First-principles data

formula & symmetry & system & method & calculated energy gap [eV] \\
\hline
CCl$_{2}$F$_{3}$I & No. 64 & +1.2% uniaxial deformation along [001] & HLE16 & 2.26 \\
ZrPdSi & No. 62 & at 2 GPa & HISS & 0.00 \\
NaLiV$_{2}$Se$_{3}$S & No. 12 & - & DFT-PBEsol & 0.28 \\
C$_{8}$H$_{6}$CrSe$_{4}$ & No. 2 & - & DFT-HSE06 & 2.39 \\
VNi2Zn3 & P4/mmm & on the lattice of NbNi2Zn3 & DFT-HSE06 & 0.00 \\
Nb$_{7}$Cu & No. 139 & sheared by +5.4% between the [001] and [100] axes & BEEF-vdW & 0.00 \\
C$_{10}$H$_{4}$Br$_{2}$N$_{4}$S$_{4}$ & No. 14 & at 1 GPa & HSE06+D3(BJ) & 1.96 \\
Ti$_{3}$Co$_{2}$Cu & No. 123 & sheared by +0.75% between the [001] and [100] axes & HSEsol & 0.00 \\